Computed values

## uncovered (111) face of In2O3 in its bixbyite form, surface In atom (bonded to 5 O, and to F of the adsorbate; 0.9 Å below the adsorbate-free surface's top heavy atom; one of 2 alike) beside reacted SiF4 (split into F3Si (on O) and F (on In)), adsorbed at a surface density of 0.56 × 10¹⁴ per cm²
r²SCAN on r²SCAN+rVV10 geometries results
remark: other products may be lower
In Bader charge (ground state): 1.97 e
Bader charge on core-ionised In, counting the hole's positive charge: 2.41 e
initial-state In 3d5/2 CLS range over like atoms (max − min): 0.26 eV